Calculated properties

At the r2SCAN meta-GGA level, CdRbK$_{3}$P$_{2}$ (space group #160) shows a formation energy per atom of -0.46 eV atom⁻¹. At the MACE-MPA-0 (machine-learned potential) level, Ru$_{3}$Ir$_{2}$Cr (space group #38) shows a formation energy per atom of -0.06 eV atom⁻¹.